{"formula": "Ba₂CdO₃", "sg": "Pnma", "xc": "HSE06 hybrid DFT", "theoretical minimum vertical band gap [eV]": 3.458}
{"formula": "Pt₃AuZn₄", "sg": "P4/mmm", "xc": "MACE-MPA-0 (machine-learned potential)", "minimum optical phonon frequency ω_min at the Γ point (imaginary modes negative) [1/cm]": 39.33}
{"formula": "In₃Al₂GaN₅As", "sg": "Cm", "case": "under uniaxial strain of -1.5% in the [010] direction", "xc": "LAK", "theoretical electronic band gap [eV]": 0.00}
{"formula": "Cd₂AlNS₂", "sg": "Cmc2₁", "xc": "PET-MAD-S 1.6 (machine-learned potential)", "mean atomic volume [Å³/atom]": 19.0}